According to HISS, A15 Mo$_3$Ge has a density of states N(E) averaged over approximately E$_F$ ± 0.4 eV of 0.377 states/eV per atom.
At the HSE03 level, substitutional P on the Te site (site 2 of 3) in Hf$_2$STe$_3$ in #6 (site fraction 1/12) shows a density of states N(E) averaged over approximately E$_F$ ± 0.4 eV of 0.178 states/eV per atom.